Calculated properties

Ni_Ti in TiSi(210) (Si/Ti-terminated, site depth 0.4 Å), axes b < c < a; rev-vdW-DF2 (remark: this method missed its lab check on pure metals); E$_{sub}$ (Ni replacing Ti, vs. solid Ti and FM solid Ni) 0.82 eV; E$_{segr}$ from a like site at 5.1 Å depth to this site (negative if exothermic) -1.33 eV
amorphous indium gallium zinc oxide with an atomic ratio of In:Ga:Zn = 10:1:1, In atom (bonded to 6 O; 3.12 Å from the defect) at interstitial H (charge +1; as a hydroxyl; nearest metals In at 2.5 Å, In at 2.6 Å, In at 2.6 Å, In at 2.8 Å and In at 3.1 Å); r²SCAN (remark: such values missed their lab check, which had only other elements; a learned potential made the glass; includes a lasting rearrangement of the glass; the sign means little, as η is near 1); quadrupole coupling constant C_Q of ¹¹⁵In -166 MHz; η$_Q$ 0.93